DFT results

compound, space group, method, remark, formation energy per atom [eV/atom]
Bi₂Sb₂Te₃S₃, #8, PET-OMAD-S (machine-learned potential), doubtful: it includes the strain energy of another functional's geometry, -0.21